Computed values

Crystal & System & Theory & Remark & Result \\
\hline
reaction Ge(OH)4⁺(g) → Ge(OH)3(g) + OH⁺(g) & - & ωB97M-V//ωB97X-D3(BJ) & not checked against measurements & dissociation energy D_0 6.46 eV \\
amorphous In-Ga-Zn oxide (In:Ga:Zn = 1:1:2) & O atom (bonded to 2 In and 2 Zn; 2.70 Å from the defect) at an O vacancy holding one H (charge +1; as H on metal; the missing O was bonded to 3 In and 1 Zn; nearest metals Zn at 1.9 Å, In at 2.2 Å, In at 2.3 Å, In at 2.7 Å and Zn at 3.6 Å) & DFT (r2SCAN) & not checked against measurements; a learned potential made the glass; includes a lasting rearrangement of the glass; without the cell's charged background, about 0.2 eV higher per unit of positive charge; with the core hole its sign may differ & O 1s XPS binding energy shift (initial-state approximation) referenced to the mean of all O sites in the defect-free film 0.77 eV; O 1s binding energy shift without final-state effects, relative to the same atom in the absence of the defect 0.37 eV \\
amorphous SiO2 with 4.1 OH per nm² & reaction [C2H3O2]* + MoF6 → F* + [C2H3O2]MoF5 at a full inhibitor layer of acetic acid (bound by AcOH + OH* → C2H3O2* + H2O; 3.4 per nm²), 1.45 nm² cell & r²SCAN+rVV10 & not checked against measurements; an unconfirmed saddle; one patch of a glass that a learned potential made; the slab has a lower form & energy of the transition state with respect to the separated reactants 0.73 eV; activation barrier from the adsorbed state 1.26 eV \\
amorphous In2O3 & In atom (bonded to 6 O at 2.08 to 2.50 Å), defect-free, quenched sample 1 & LAK on r²SCAN geometries & such values missed their lab check, which had only other elements; a learned potential made the glass & ¹¹⁵In quadrupolar coupling constant C_Q 198 MHz \\
Al(CH3)2Br* decomposition to Al(CH3)Br* + CH3* on an Al-terminated γ-TiAl(110) slab & - & RPBE//rev-vdW-DF2 & this method puts whole depositions too far uphill & reaction energy E_rxn, non-interacting separate adsorbates -0.15 eV \\
amorphous In-Ga oxide (In:Ga = 1:2) & O atom (bonded to 2 In and 2 Ga; 2.22 Å from the defect) at an O vacancy (charge +2; the missing O was bonded to 2 In and 1 Ga; nearest metals Ga at 2.1 Å, In at 2.4 Å, In at 2.7 Å, Ga at 3.0 Å and Ga at 3.4 Å) & HSE06 on r²SCAN geometries & such values missed their lab check; a learned potential made the glass & oxygen-17 quadrupolar coupling C_Q 2.22 MHz \\
O(2×1)/Mo(110) with threefold-hollow adsorption at θ_O = 0.5 & Sn atom (bonded to 4 N, and to 2 O of the surface) of intact adsorbed Sn(NMe2)4, surface coverage 0.89 nm⁻² & PBEsol ΔSCF on r²SCAN+rVV10 geometries & not checked against measurements & core-level Sn 3d5/2 binding-energy shift (relative to Sn bonded to 4 N in gaseous Sn(NMe2)4, after adding the adsorbate-free surface's work function) -0.23 eV \\
single W adatom on Ru(0001) covered by one pseudomorphic Re layer & - & r²SCAN+rVV10 & the added element's arrangement is assumed & shortest interatomic distance to Re at the equilibrium adsorption site (lowest in energy) 2.43 Å; height above the topmost atom of the clean surface at the most stable adsorption site 1.87 Å; Bader charge at the preferred adsorption site 0.25 e; abs(μ_spin) on the adatom (Hirshfeld, lowest site) 0.00 Bohr magnetons; ΔE(hcp − fcc) -0.455 eV \\
hydroxylated monoclinic ZrO2 (-111) surface with a bridging OH density of 4.5 nm⁻² & reaction O-H* + SiMe2(NMe2)2 → O-SiMe2(NMe2)* + HNMe2 (SiMe2(NMe2)2 = bis(dimethylamino)dimethylsilane), supercell area 1.33 nm², p_gas = 10 Pa & transition-state theory on ωB97M-V//r²SCAN+rVV10 & not checked against measurements & Ea for desorption of the gaseous product (Arrhenius, 250 °C) 0.38 eV; common logarithm of k_des in s⁻¹ for the volatile product at 250 °C 12.6 \\
slab model of the orthorhombic Pca21 HfO2 (001) surface (free-standing, 6 cation layers) & polar axis ∥ c, HF coverage of 1 per 26 Å² cell on each face, face signs from as-cut P & PBEsol on r²SCAN+rVV10 geometries & not checked against measurements; the film left that phase as it relaxed, and what it became depends on the search & surface excess energy per unit area relative to the parent crystal and gaseous HF at 0 K, averaged over both sides 0.254 J m⁻²; E_rel w.r.t. monoclinic P21/c bulk and HF(g) at 0 K 129.1 meV per cation \\
SiH3(NiPr2) on mono-H-terminated Ge(100)-(2×1), both dimer atoms carrying one H each & not dissociated, surface concentration 0.78E14 cm-2 & ωB97M-V//r²SCAN+rVV10 & not checked against measurements & binding energy to the surface (negative if bound) -0.59 eV \\
low-density non-crystalline InGaZnO4 (mass density 5.53 g/cm³) & In atom (neighbours O at 2.12, 2.14, 2.15 and 2.37 Å; nearest metal Zn at 3.15 Å; 3.22 Å from the defect) with the most spin in its sphere at an O vacancy holding one H (charge 0; as H on metal; the missing O was bonded to 1 In, 1 Ga and 1 Zn; nearest metals Zn at 1.8 Å, In at 2.4 Å, Ga at 2.8 Å, In at 3.2 Å and Zn at 3.4 Å) & HSE06 on r²SCAN geometries & not checked against measurements; a learned potential made the glass; it may ionize in a larger cell; this method's Ga and In couplings were 30 to 70% too small in two measured radicals; the isotropic part lacks core polarization; this form is never the stable one in HSE06 & isotropic hyperfine interaction with the indium-115 nucleus 6107 MHz; smallest-magnitude principal value of the ¹¹⁵In hyperfine tensor 6020 MHz; second-strongest principal hyperfine coupling to the indium-115 nucleus 6022 MHz; ¹¹⁵In hyperfine coupling tensor principal component (largest in magnitude) 6277 MHz \\
dissociative electron ionisation of an isolated TaCl3(OH) molecule giving neutral TaCl2(OH), Cl⁺ and 2 outgoing electrons & - & r²SCAN-D4//ωB97X-D3(BJ) & not checked against measurements; a ground state's spin is unsure & Eth (thermochemical, 0 K) 17.44 eV \\
bare W(110) vs. amorphous Si3N4, NH2 and NH densities 4.3 and 4.3 nm⁻² & initial uptake of HfCl4 after the inhibitor acetylacetone (enol) (100 Pa; a layer with a one-molecule gap in each cell wherever it stays), P_prec = 10 Pa & transition-state theory on optB88-vdW//r²SCAN+rVV10 (no better than guessing on published processes) & r2SCAN+rVV10 missed its lab check on sticking probabilities; first steps on ideal surfaces, not a film's selectivity; one patch of a glass that a learned potential made; the slab has a lower form; this approach missed its lab check on selectivity; uptake on Si3N4 may be too high; uptake on W(110) may be too high & log10 of the relative uptake rate on W(110) versus Si3N4 at 350 °C 6.5 \\
amorphous Al2O3 with 7.2 OH per nm² & reaction [C2H5O]* + MoO2Cl2 → Cl* + [C2H5O]MoO2Cl at a full inhibitor layer of ethanol (bound by EtOH + OH* → C2H5O* + H2O; 5.4 per nm²), 1.11 nm² cell, gas at 10 Pa & transition-state theory on optB88-vdW//r²SCAN+rVV10 & not checked against measurements; an unconfirmed saddle; one patch of a glass that a learned potential made; the slab has a lower form; with estimated vibrations & Arrhenius activation energy of the surface reaction starting from the adsorbed state at 400 °C 0.32 eV; log k (base 10, k in s⁻¹) for the surface reaction from the adsorbed state at 400 °C 10.8; log10 of the reverse rate constant in s⁻¹ at 400 °C 11.3; decadic logarithm of the reaction probability per incident molecule at 400 °C -0.7 \\
gas-phase ion-pair formation e⁻ + SiMe(SH) → SiMe⁺ + SH⁻ + e⁻ & - & ωB97M-V//ωB97X-D3(BJ) & not checked against measurements & Eth (thermochemical, 0 K) 8.38 eV \\